At the HSE06+D3(BJ)//r²SCAN+rVV10 level, a 6-atom W cluster on bare α-MoO3(010) (lowest form found, unreacted with the surface) (remark: the same calculation in r2SCAN+rVV10 missed its lab check; may include a change of the surface itself; an atom lies within the surface; includes a change of depth between the clusters; a larger cell may hold a lower, longer shape; rests on an intact structure that is metastable against reacting with the surface) shows an energy to split into adsorbed clusters of 4 and 2 atoms of -0.92 eV.